{"formula": "orthorhombic SrIrGa3(110) surface", "sg": "Cmcm, #63", "xc": "r²SCAN", "surface energy [J/m^2]": 0.8}
{"formula": "tetragonal Pb8Zr4Ti3SnO24(001) surface", "sg": "I4mm, #107", "xc": "r²SCAN", "remark": "may be polar", "surface energy [J/m^2]": 0.9}
{"formula": "monoclinic AgHg2InSe4(11-1) surface", "sg": "Cm, #8", "xc": "r²SCAN", "surface energy [J/m^2]": 0.2}
{"formula": "orthorhombic GeTe3(111) surface", "sg": "Pmm2, #25", "xc": "r²SCAN+rVV10", "surface energy [J/m^2]": 0.3}
{"formula": "orthorhombic Ba2SnTe3(101) surface", "sg": "Pnma, #62", "xc": "r²SCAN+rVV10", "remark": "perhaps lowered by a distortion", "surface energy [J/m^2]": 0.4}
{"formula": "orthorhombic K2NaFeO3(201) surface", "sg": "Cmme, #67", "xc": "r²SCAN", "surface energy [J/m^2]": 0.7}
{"formula": "VMo2O6", "sg": "P42/mnm", "case": "(211) surface", "xc": "r²SCAN+rVV10", "surface energy [J/m^2]": 1.5}
{"formula": "trigonal HgBiAs(11-20) surface", "sg": "P3m1, #156", "xc": "r²SCAN+rVV10", "surface energy [J/m^2]": 0.5}
{"formula": "AgZnGaTe3", "sg": "I-42d", "case": "(110) surface", "xc": "r²SCAN", "surface energy [J/m^2]": 0.3}
{"formula": "tetragonal Ca2FeRuB2(001) surface", "sg": "P-4m2, #115", "xc": "r²SCAN+rVV10", "surface energy [J/m^2]": 0.7}
{"formula": "tetragonal La16TiPd15Sb32(110) surface", "sg": "I-42m, #121", "xc": "r²SCAN+rVV10", "surface energy [J/m^2]": 1.1}
{"formula": "monoclinic AgGaGe2Se6(10-1) surface", "sg": "Cc, #9", "xc": "r²SCAN+rVV10", "surface energy [J/m^2]": 0.4}
{"formula": "nickeline (nickel arsenide)", "case": "(11-20) facet, non-spin-polarized", "xc": "r²SCAN+rVV10", "surface energy [J/m^2]": 1.2}
{"formula": "orthorhombic Ni2HfGe(131) surface", "sg": "Cmcm, #63", "case": "non-spin-polarized", "xc": "r²SCAN", "surface energy [J/m^2]": 1.9}
{"formula": "rhombohedral Ta5W2(10-17) surface", "sg": "R-3m, #166", "xc": "r²SCAN+rVV10", "surface energy [J/m^2]": 3.2}
{"formula": "Ag16Mg7CdGe8O32", "sg": "I-4", "case": "(121) surface", "xc": "r²SCAN", "surface energy [J/m^2]": 1.0}
{"formula": "tetragonal Ag16ScGa7B8Se32(101) surface", "sg": "I-4, #82", "xc": "r²SCAN", "surface energy [J/m^2]": 0.3}
{"formula": "cubic Li3YN2(111) surface", "sg": "Ia-3, #206", "xc": "r²SCAN", "surface energy [J/m^2]": 1.0}
{"formula": "cubic La4Pb3(310) surface", "sg": "I-43d, #220", "xc": "GGA-PBEsol", "surface energy [J/m^2]": 0.9}
{"formula": "cubic Hf6Rh7Al16(100) surface", "sg": "Fm-3m, #225", "xc": "r²SCAN", "surface energy [J/m^2]": 2.1}
{"formula": "hexagonal GdPdCd(20-21) surface", "sg": "P-62m, #189", "xc": "r²SCAN", "surface energy [J/m^2]": 1.1}
{"formula": "Heusler Co2MnSb(311) surface", "xc": "r²SCAN", "surface energy [J/m^2]": 1.9}
{"formula": "trigonal lithium zirconium nitride(0001) surface", "sg": "P-3m1, #164", "xc": "r²SCAN+rVV10", "surface energy [J/m^2]": 0.7}
{"formula": "HgCd4O5", "sg": "I4/m", "case": "(100) surface", "xc": "r²SCAN", "surface energy [J/m^2]": 0.9}
{"formula": "Sr5Ge3", "sg": "I4/mcm", "case": "(001) surface", "xc": "r²SCAN+rVV10", "surface energy [J/m^2]": 0.8}
{"formula": "tetragonal PbIn16Ge7Te32(100) surface", "sg": "I-4, #82", "xc": "r²SCAN", "remark": "perhaps lowered by a distortion", "surface energy [J/m^2]": 0.3}
{"formula": "cubic MnSc2O4(210) surface", "sg": "Fd-3m, #227", "xc": "r²SCAN", "surface energy [J/m^2]": 1.6}
{"formula": "C14 Mo2Co3Si(11-21) surface", "case": "non-spin-polarized", "xc": "GGA-PBEsol", "surface energy [J/m^2]": 3.2}
{"formula": "cubic RhPS(110) surface", "sg": "P213, #198", "xc": "r²SCAN", "surface energy [J/m^2]": 1.8}
{"formula": "KLuZnSe3", "sg": "Cmcm", "case": "(011) surface", "xc": "r²SCAN", "surface energy [J/m^2]": 0.4}
{"formula": "cubic Gd4As3(100) surface", "sg": "I-43d, #220", "xc": "r²SCAN+rVV10", "surface energy [J/m^2]": 1.2}
{"formula": "tetragonal Y6Ga3O2(101) surface", "sg": "I4/mmm, #139", "xc": "r²SCAN+rVV10", "surface energy [J/m^2]": 1.2}